{"formula": "MgCoTi2O6", "sg": "R3", "xc": "DFT-PBE", "remark": "doubtful", "E_form [eV per atom]": -2.54}
{"formula": "Sn6SSe5", "sg": "C2/m, No. 12", "xc": "PET-OMat-S (machine-learned potential)", "softest optical mode frequency at q = 0 (negative if unstable) [1/cm]": -49.39}
{"formula": "MoW2Si6", "sg": "C2/m, No. 12", "xc": "PET-OMAD-S (machine-learned potential)", "mean atomic volume [Å³/atom]": 13.3}
{"formula": "Al2Se3", "sg": "P-3m1, No. 164", "xc": "DFT-PBE", "computed band gap [eV]": 0.35, "experiment": "Al2Se3 (defect wurtzite, P63mc): band gap = 3.1 eV (300 K)"}
{"formula": "SnInLa4Si4", "sg": "P4/m, No. 83", "xc": "DFT-PBE", "crystal density [g/cm3]": 5.855, "mean nearest-neighbour distance [Å]": 2.826, "a-axis lattice constant [Å]": 7.574, "lattice parameter c [Å]": 4.457, "mean first-shell distance at the Si site [Å]": 2.385}
{"formula": "ordered Ga0.5Al0.5N", "sg": "P3m1, No. 156", "xc": "DFT (LDA)", "GH [GPa]": 118.2, "Hill Young's modulus EH [GPa]": 296.8, "C11 [GPa]": 375.6, "C12 [GPa]": 134.0, "C13 [GPa]": 98.84}
{"formula": "PtCo3Si4", "sg": "R3, No. 146", "case": "shear strain of +2.4% between the [0001] and [1-100] directions", "xc": "DFT-PBEsol", "density of states within about 0.2 eV of the Fermi energy [states/eV per atom]": 0.432, "elastic strain energy [meV per atom]": 1.731, "shearing stress (τ) [GPa]": 1.984}
{"formula": "PtCo6Mn", "sg": "P4/mmm, No. 123", "xc": "DFT-PBEsol", "net spin moment [μB per atom]": 1.19}
{"formula": "In5GaAs2P4", "sg": "P1", "xc": "DFT-PBEsol", "mean atomic volume [Å³/atom]": 25.3}
{"formula": "ZrGe2SiO8", "sg": "C2, No. 5", "case": "under biaxial strain of +3% in the (001) plane", "xc": "DFT-PBE", "computed minimum direct energy gap [eV]": 4.169}
{"formula": "MgCd2Se3", "sg": "P21", "case": "+1% uniaxial strain along [010]", "xc": "DFT-r2SCAN", "hole effective mass (harmonic mean over directions) [m₀]": 0.418, "elastic strain energy [meV per atom]": 0.382, "longitudinal stress in uniaxial tension (+) or compression (−) [GPa]": 0.443}
{"formula": "Mo2NbRuO10", "sg": "P4mm, No. 99", "xc": "PET-OMat-S (machine-learned potential)", "GH [GPa]": 51.95, "Hill Young's modulus EH [GPa]": 134.6, "C11 [GPa]": 214.4, "C12 [GPa]": 66.75, "C13 [GPa]": 56.17, "C33 [GPa]": 202.4}